[HSE06] wurtzite GaN [P63mc], Mn on Ga's site next to Zn on Ga's site, charge +1, spin 1, about Cs symmetry, nucleus: Ga with 4 N at 1.92 to 2.02 Å, 3.19 Å from the atom with the most spin, mean of 2 alike (remark: the isotropic part lacks core polarization): A_iso(⁶⁹Ga) = 29.0 MHz, axial hyperfine coupling constant b of ⁶⁹Ga (with A∥ = a + 2b) = 1.95 MHz
[HSE06] β-gallium oxide [C2/m, no. 12], substitutional Tc on the Ga site, charge +2, spin 1, on the Ga site with 6 O at a mean 2.00 Å, about C1 symmetry, nucleus: Ga with 4 O at 1.82 to 1.87 Å, 3.39 Å from the atom with the most spin (remark: the isotropic part lacks core polarization): A_iso(⁶⁹Ga) = 20.2 MHz, axial hyperfine coupling constant b of ⁶⁹Ga (with A∥ = a + 2b) = 1.97 MHz